DFT results

HSE06 gives an O vacancy with added 2 H near the interface of amorphous La2O3 on amorphous SiO2 (1.6 Å into the amorphous SiO2 from interface 1) (remark: one site in one model; shallow levels aren't counted; the passivant doesn't stay bonded at the defect; the defect moves or rebonds away from this site; its depth differs with its charge) a stable charge state at the VBM of amorphous La2O3 of 4 e and a charge state of lowest formation energy at the conduction band minimum of amorphous La2O3 of 0.00 e.